Computed values

Compound	Symmetry	System	Method	Result
TiZrCN	R3m, no. 160	tin incorporated on the titanium sublattice (Sn_Ti), dopant: Sn, 14.3%	PBEsol	density of states within about 0.4 eV of the Fermi level 0.292 states/eV per atom
TaNb4N5	P-6m2, no. 187	neutral nitrogen vacancy (V_N) (site 2 of 3), 40-atom host supercell	rev-vdW-DF2	density of states within about 0.4 eV of the Fermi level 0.246 states/eV per atom
LuRuB4	Pbam, no. 55	-	r2SCAN+D3(BJ)-ATM	density of states within about 0.4 eV of the Fermi level 0.180 states/eV per atom
TaMo4	I4/m, no. 87	hafnium incorporated on the tantalum sublattice (Hf_Ta), sublattice concentration 1/5	LDA	density of states within about 0.4 eV of the Fermi level 0.524 states/eV per atom
TaTi3Si3Ge	Pmm2, no. 25	neutral antisite silicon on the titanium sublattice (Si_Ti) (site 3 of 3), 32-atom host supercell	PBEsol	density of states within about 0.4 eV of the Fermi level 0.568 states/eV per atom
Ti2BSn	P6_3/mmc, no. 194	neutral boron vacancy (V_B), 32-atom host supercell	PBEsol	density of states within about 0.4 eV of the Fermi level 0.491 states/eV per atom
SnSiGe2	R3m, no. 160	-	SCAN	density of states within about 0.4 eV of the Fermi level 0.056 states/eV per atom
cuprostibite (dicopper antimonide)	-	lead incorporated on the antimony sublattice (Pb_Sb), sublattice concentration 1/8	PBEsol	density of states within about 0.4 eV of the Fermi level 0.295 states/eV per atom
TaNb2C3	I4/mmm, no. 139	neutral antisite carbon on the niobium sublattice (C_Nb), 30-atom host supercell	SCAN	density of states within about 0.4 eV of the Fermi level 0.272 states/eV per atom
SmScCo4	F-43m	-	r²SCAN	density of states within about 0.4 eV of the Fermi level 1.955 states/eV per atom; spin polarisation near the Fermi level 28.97 %; largest spin moment on one atom 5.091 μB
C15 HfZn2	Fd-3m, no. 227	neutral zinc vacancy (V_Zn), 24-atom host supercell	PBEsol	density of states within about 0.4 eV of the Fermi level 0.949 states/eV per atom